First-principles data

crystal	symmetry	system	functional	surface energy σ [J m⁻²]
Hf3Zn3C	Fd-3m	(110) surface	DFT (r2SCAN)	2.19
cadmium zinc sulfide (Cd3ZnS4)	P-43m	(110) face	r2SCAN+rVV10	0.60
Bi2CuO4	P4/ncc	(112) surface	r2SCAN+U	0.60
Ag24Sb7PS32(11-1) slab	Cm	-	DFT (r2SCAN)	0.29
intermetallic La2PdCu3(110) slab	Fmmm	-	DFT (r2SCAN)	1.03
scandium titanium tantalum carbide (ScTi7Ta8C16)	P-1	(013) face	DFT (r2SCAN)	1.66
cubic perovskite CdCsF3(100) slab	-	-	DFT (r2SCAN)	0.43
thallium strontium mercury bromide (Tl24SrHg7Br40)	I-4m2	(101) face	DFT (r2SCAN)	0.11